- K2SbNbO6 [No. 25], neutral antimony monovacancy, 40-atom simulation cell: HSE06 computed energy separation between the highest filled and lowest empty states 0.000 eV, largest local spin magnetic moment μ_spin 0.750 μB